When the dissociative (e,2e) reaction of gas-phase CH2(SiH3)2 leading to atomic H and rearranged SiH3CH2SiH2⁺ (parent molecule: 1,3-disilapropane) is calculated with ωB97M-V//ωB97X-D3(BJ) (remark: not checked against measurements), the thermochemical threshold at 0 K is 10.44 eV.
When SiHBr⁻ formation by electron attachment to gas-phase SiHClBr with loss of a neutral chlorine atom is calculated with CCSD(T)//ωB97X-D3(BJ) (remark: not checked against measurements), the thermochemical threshold at 0 K is 1.97 eV.
We ran B2GP-PLYP-D3(BJ)//ωB97X-D3(BJ) on the gas-phase ion-pair formation e⁻ + MoCp → Mo⁺ + Cp⁻ + e⁻ (remark: not checked against measurements) and found that its thermochemical threshold at 0 K is 7.62 eV.
When the gas-phase ion-pair process e⁻ + V(NH2)2 → V(NH2)⁺ + NH2⁻ + e⁻ is calculated with PBE0-D3(BJ)//ωB97X-D3(BJ) (remark: not checked against measurements), the thermochemical threshold at 0 K is 9.68 eV.
We ran CCSD(T)//ωB97X-D3(BJ) on the gas-phase ion-pair formation e⁻ + GeMe(OH) → GeMe⁺ + OH⁻ + e⁻ (remark: not checked against measurements) and found that its thermochemical threshold at 0 K is 9.67 eV.
When electron-attachment-induced NCO loss from gas-phase SiCl3(NCO) giving SiCl3⁻ is calculated with B2GP-PLYP-D3(BJ)//ωB97X-D3(BJ) (remark: not checked against measurements), the thermochemical threshold at 0 K is 2.31 eV.
We ran B2GP-PLYP-D3(BJ)//ωB97X-D3(BJ) on the gas-phase dissociative ionization e⁻ + Ti(MeCp)Br3 → TiBr3 + MeCp⁺ + 2 e⁻ (remark: not checked against measurements; a ground state's spin is unsure) and found that its thermochemical threshold at 0 K is 11.59 eV.
We ran B2GP-PLYP-D3(BJ)//ωB97X-D3(BJ) on Ru⁻ formation via the gas-phase ion-pair process Ru(N2) + e → Ru⁻ + N2⁺ + e (remark: not checked against measurements; an atom's spin-orbit lowering may be too small) and found that its thermochemical threshold at 0 K is 15.43 eV.